Computed values

With r2SCAN on r2SCAN+rVV10 geometries, we obtain for a surface Pt atom (bonded to 2 H and 9 Pt; 0.1 Å above the adsorbate-free surface's top heavy atom) beside reacted SiH4 (split into SiH (on Pt) and 3 × H (on Pt)) on pristine platinum (111) substrate (coverage 0.94 per nm²) (remark: other products may be lower) an initial-state Bader charge of Pt (no core hole) of -0.01 e and a QTAIM charge of Pt in the presence of the core hole, including the hole's charge of 0.07 e.